DFT results

[r2SCAN+rVV10 with HSE06 band edges] Be (0001) coating on KBr (110) (rock salt type): barrier height ΦBn = 3.55 eV
[r2SCAN with HSE06 band edges] Si (111) covered by Ag3Sb (remark: this method failed its lab check): barrier height ΦBn = 0.65 eV, barrier height ΦBp = 0.47 eV
[HSE06] As-doped NiSi(101)/Si(111) interface (As on Si site), 1.95×10¹⁴ cm⁻² (remark: a lone dopant may differ; an idealized interface; the same calculation in r2SCAN failed its lab check): n-type Schottky barrier ΦBn = 0.62 eV, p-type Schottky barrier height = 0.54 eV
[r2SCAN+rVV10 with HSE06 band edges] Fm-3m La (111) deposited on P63mc AlN (10-10) (remark: this method failed a lab check: a barrier's change between two metals on one substrate): barrier height ΦBn = 2.26 eV, barrier height ΦBp = 3.38 eV
[r2SCAN+rVV10 with HSE06 band edges] Pd (111) coating on CaF2 (111) (fluorite type): barrier height ΦBn = 4.48 eV
[r2SCAN+rVV10 with HSE06 band edges] monolayer HfSe2 on graphite (remark: this method failed a lab check: a barrier's change between two contacts, against spectra): barrier height ΦBn = 0.217 eV, barrier height ΦBp = 0.919 eV
[r2SCAN with HSE06 band edges] c-BN (110) covered by Ni3Si (remark: this method failed its lab check): barrier height ΦBn = 2.99 eV, barrier height ΦBp = 2.79 eV
[r2SCAN with hybrid band edges] a-Hf0.7Y0.3O1.35N0.34/GaN interface (remark: a learned potential made the glass; this method failed a lab check: barrier for electrons): CBO (Hf0.7Y0.3O1.35N0.34 − GaN) = 1.152 eV
[r2SCAN with HSE06 band edges] AlGaN2 (0001) covered by MgY (remark: this method failed its lab check): barrier height ΦBn = 0.97 eV, barrier height ΦBp = 3.21 eV
[r2SCAN with HSE06 band edges] H-terminated diamond (100) covered by ReSi (remark: this method failed its lab check): barrier height ΦBn = 4.91 eV, barrier height ΦBp = 0.39 eV
[r2SCAN+rVV10 with HSE06 band edges] I4/m Nb4N5 (100) deposited on Cmm2 V2MoO8 (010) (remark: this method failed a lab check: a barrier's change between two metals on one substrate): barrier height ΦBn = -0.14 eV, barrier height ΦBp = 2.09 eV
[r2SCAN with hybrid band edges] a-Sn0.5Ti0.5O1.45N0.36/GaN interface (remark: a learned potential made the glass; this method failed a lab check: barrier for electrons): CBO (Sn0.5Ti0.5O1.45N0.36 − GaN) = 0.085 eV